DFT results

silver zinc aluminum telluride AgZn₂AlTe₄ (P4̄2m), (100) face | r2SCAN+rVV10 (remark: may be polar) | surface formation energy 0.59 J m-2
Sr3La5Al4Hf4O24 (R3), (10-11) surface | r²SCAN (remark: may be polar) | surface formation energy 1.19 J m-2
vanadium manganese silicide VMnSi₄ (P6₄22), (112̄1) face, nonmagnetic calculation | r²SCAN (remark: may be polar) | surface formation energy 2.08 J m-2
(010)-oriented CaHf₁₅C₈N₈ surface (Pm) | LDA | surface formation energy 1.73 J m-2
rhodium iridium sulfide Rh₂IrS₄ (C2/m), (100) face | r2SCAN+rVV10 | surface formation energy 1.02 J m-2
Ni3Al2Si3 (R3m), (10-14) surface, no spin | r²SCAN | surface formation energy 1.49 J m-2
WPt3 (Cm), (20-1) surface | r²SCAN | surface formation energy 2.53 J m-2
(112̄6)-oriented Cr₂Si₉C₉P₄ surface (R3m), nonmagnetic calculation | r²SCAN (remark: may be polar) | surface formation energy 2.65 J m-2
(111)-oriented Heusler MgPd₂Sb surface | r²SCAN | surface formation energy 0.97 J m-2
RhSnCl5 (P21/c), (001) surface | r²SCAN | surface formation energy 0.02 J m-2
(111)-oriented In₈As₇PS₃₂ surface (P4̄) | r2SCAN+rVV10 | surface formation energy 0.47 J m-2
(102)-oriented Bi₂P₃N₇ surface (P4̄2₁m) | r²SCAN | surface formation energy 0.73 J m-2
(010)-oriented GaVSiO₅ surface (Pnma) | r²SCAN | surface formation energy 0.86 J m-2
(011̄)-oriented Ca₃Ga₂Te₂O₁₂ surface (P1) | r²SCAN | surface formation energy 1.03 J m-2
NiRhBi₄ intermetallic (P2₁/c), (100) face, nonmagnetic calculation | r2SCAN+rVV10 | surface formation energy 0.68 J m-2
lanthanum yttrium aluminum oxide La₇YAl₈O₂₄ (Pm3̄m), (110) face | r²SCAN (remark: perhaps lowered by a distortion) | surface formation energy 1.99 J m-2
(331)-oriented fluorite-type PtGa₂ surface | r²SCAN | surface formation energy 1.11 J m-2
(112̄0)-oriented ordered CsSn₀.₅Ge₀.₅Br₃ surface (R3) | r2SCAN+rVV10 | surface formation energy 0.21 J m-2
Zr₅AgIn₂ intermetallic (I4/mcm), (321) face | r²SCAN | surface formation energy 1.56 J m-2
GaTi3N3 (P4/nmm), (001) surface | r²SCAN | surface formation energy 0.25 J m-2
Nb3Ru (P4/mmm), (621) surface | r²SCAN | surface formation energy 2.69 J m-2
manganese palladium germanide MnPdGe (P6̄2m), (112̄1) face | r²SCAN | surface formation energy 1.00 J m-2
(202̄3)-oriented α-MnAs surface (P6₃/mmc) | r²SCAN | surface formation energy 0.87 J m-2
Ba16GdSc15O40 (P1), (010) surface | r²SCAN | surface formation energy 0.84 J m-2
(001)-oriented SrCaYTaO₆ surface (P1̄) | r²SCAN | surface formation energy 1.18 J m-2
barium platinum germanide BaPtGe (P2₁3), (110) face | r²SCAN | surface formation energy 0.84 J m-2
(011)-oriented BaLaNiPaO₆ surface (Pc) | r2SCAN+U | surface formation energy 0.95 J m-2
(133̄)-oriented B₅As₃S₃ surface (Cc) | r2SCAN+rVV10 (remark: may be polar) | surface formation energy 1.17 J m-2
Mg2SnSiN4 (Pc), (110) surface | r2SCAN+rVV10 (remark: may be polar) | surface formation energy 2.16 J m-2
nickel gallium antimonide Ni₂Ga₂Sb (P3m1), (0001) face, nonmagnetic calculation | r²SCAN | surface formation energy 0.30 J m-2
barium germanide BaGe₃ (P6₃/mmc), (112̄2) face | r2SCAN+rVV10 | surface formation energy 0.57 J m-2
beryllium gallium aluminum oxide Be₂Ga₂Al₄O₁₁ (C2/c), (111) face | r²SCAN | surface formation energy 1.80 J m-2